First-principles data

Crystal, Symmetry, Functional, Volume-specific absorption cross-section σ_abs/V of a small sphere in H₂O (400–700 nm) [μm²/μm³], Volume-specific absorption cross-section σ_abs/V of a small sphere in H₂O (700–1350 nm) [μm²/μm³]
monoclinic LaIrIn, "C2/m, monoclinic", r²SCAN, 16, 6.1
orthorhombic La₅NiGa₂, "Pbam, orthorhombic", r²SCAN, 19, 5.0
tetragonal ScIrGaAl₄, "P4/mmm, tetragonal", r²SCAN, 15, 6.2
orthorhombic CuZnAl, "Pnma, orthorhombic", r²SCAN, 14, 3.5